[GGA-PBEsol] Lu4N2O3 (C2/m): mean electronic relative permittivity = 5.664, long-wavelength refractive index (mean over directions) = 2.380